Calculated properties

- magnesium cluster (n = 4) on a monolayer MoTe2 support, energetically preferred 3D or upright adsorption geometry: r2SCAN+rVV10 shortest intracluster Mg–Mg distance 2.87 Å, d_min to surface Te 2.93 Å, qB(cluster) 2.36 e, total Hirshfeld spin moment of the cluster 0.0 Bohr magnetons, binding energy of the cluster to the surface, relative to the free cluster in the same frozen geometry (positive if bound) 2.21 eV